Calculated properties

## gaseous Mg(EtCp)F⁺, doublet, cation of: (ethylcyclopentadienyl)fluoromagnesium
ωB97X-D3(BJ) results
min. Mg-C distance (centre to ligand): 2.369 angstrom
largest Mg–C separation between centre and ligand: 2.486 angstrom
Mg–F distance: 1.732 angstrom
EtCp-Mg-F angle: 166 degrees